First-principles data

formula; system; method; remark; result
gaseous BMe2(OiPr)⁺; doublet, cation of: isopropoxydimethylborane; ωB97X-D3(BJ); -; "net Hirshfeld charge on the B atom 0.32 e; least positive Hirshfeld (stockholder) charge on one coordinated methyl group 0.17 e; q_max (Hirshfeld, single CH3 ligand) 0.27 e; total Hirshfeld charge of the OCH(CH₃)₂ fragment 0.24 e; integrated spin density on the B atom (Hirshfeld partitioning) 0.14; lowest methyl ligand spin population (Hirshfeld) 0.21"
gaseous BCl3(OMe2)⁺; doublet, cation of: trichloro(dimethyl ether)boron; ωB97X-D3(BJ); -; "net Hirshfeld charge on the B atom 0.14 e; min. signed Hirshfeld charge on one Cl atom -0.03 e; most positive Hirshfeld charge on a single Cl atom 0.17 e; Hirshfeld charge on the dimethyl ether ligand 0.55 e; integrated spin density on the B atom (Hirshfeld partitioning) 0.02; lowest Hirshfeld atomic spin density among the Cl atoms 0.00"
gaseous B(OMe)⁺; doublet, cation of: methoxoboron; ωB97X-D3(BJ); -; "net Hirshfeld charge on the B atom 0.67 e; q_Hirshfeld(OMe) 0.33 e; integrated spin density on the B atom (Hirshfeld partitioning) 0.99; Hirshfeld spin density on the methoxy group 0.01"
gaseous BMe(OiPr); name: isopropoxo(methyl)boron; ωB97X-D3(BJ); -; "net Hirshfeld charge on the B atom 0.10 e; Hirshfeld charge of the methyl ligand -0.06 e; total Hirshfeld charge of the OCH(CH₃)₂ fragment -0.05 e; integrated spin density on the B atom (Hirshfeld partitioning) 0.73; Hirshfeld spin population ρs(CH₃) 0.12; Hirshfeld spin population on the isopropoxide ligand 0.14"
gaseous BH2(SiMe3)⁺; doublet, rearranged, cation of: (trimethylsilyl)borane; ωB97X-D3(BJ); -; "net Hirshfeld charge on the B atom 0.08 e; integrated spin density on the B atom (Hirshfeld partitioning) 0.31"
gaseous BH2(OH); name: hydroxyborane; ωB97X-D3(BJ); -; "net Hirshfeld charge on the B atom 0.20 e; Hirshfeld charge on each terminal H atom bonded to the central B -0.06 e; hydroxo ligand Hirshfeld charge q(OH) -0.07 e"
gaseous BMeCl⁻; singlet, anion of: chloro(methyl)boron; ωB97X-D3(BJ); -; "net Hirshfeld charge on the B atom -0.39 e; Hirshfeld charge of the methyl ligand -0.28 e; net Hirshfeld charge on the Cl atom -0.33 e"
gaseous BMe(OMe)2⁺; doublet, cation of: dimethoxy(methyl)borane; ωB97X-D3(BJ); -; "net Hirshfeld charge on the B atom 0.33 e; Hirshfeld charge of the methyl ligand 0.08 e; min. Hirshfeld charge, single OCH3 ligand 0.08 e; maximum Hirshfeld group charge q(OMe) of an individual methoxo ligand 0.51 e; integrated spin density on the B atom (Hirshfeld partitioning) 0.02; Hirshfeld spin population ρs(CH₃) 0.04"
gaseous BMe(OH); name: hydroxo(methyl)boron; ωB97X-D3(BJ); -; "net Hirshfeld charge on the B atom 0.11 e; Hirshfeld charge of the methyl ligand -0.05 e; hydroxo ligand Hirshfeld charge q(OH) -0.06 e; integrated spin density on the B atom (Hirshfeld partitioning) 0.75; Hirshfeld spin population ρs(CH₃) 0.13; Hirshfeld ρs(OH ligand) 0.12"
gaseous BH2Br⁻; doublet, anion of: bromoborane; ωB97X-D3(BJ); -; "net Hirshfeld charge on the B atom -0.33 e; Hirshfeld net atomic charge on each hydrogen -0.14 e; net Hirshfeld charge on the Br atom -0.38 e; integrated spin density on the B atom (Hirshfeld partitioning) 0.76; Hirshfeld spin population per H atom 0.06; integrated spin density on the Br atom (Hirshfeld partitioning) 0.12"
gaseous BCl2(OPh); name: dichloro(phenoxy)borane; ωB97X-D3(BJ); -; "net Hirshfeld charge on the B atom 0.21 e; Hirshfeld net atomic charge on each chlorine -0.08 e; Hirshfeld charge on the phenoxo ligand -0.05 e"
gaseous BMe2(NH3)⁻; singlet, in loosely held pieces, anion of: amminedimethylboron; ωB97X-D3(BJ); the ion is at best metastable; net Hirshfeld charge on the B atom -0.24 e
gaseous BMe(OiPr)⁻; singlet, anion of: isopropoxo(methyl)boron; ωB97X-D3(BJ); -; "net Hirshfeld charge on the B atom -0.36 e; Hirshfeld charge of the methyl ligand -0.29 e; total Hirshfeld charge of the OCH(CH₃)₂ fragment -0.35 e"
gaseous BCl(NMe2)2⁺; doublet, cation of: chlorobis(dimethylamino)borane; ωB97X-D3(BJ); -; "net Hirshfeld charge on the B atom 0.21 e; net Hirshfeld charge on the Cl atom -0.01 e; least positive Hirshfeld partial charge on a dimethylamido (NMe2) ligand 0.19 e; maximum Hirshfeld charge among the dimethylamido ligands 0.60 e; integrated spin density on the B atom (Hirshfeld partitioning) 0.02; integrated spin density on the Cl atom (Hirshfeld partitioning) 0.05"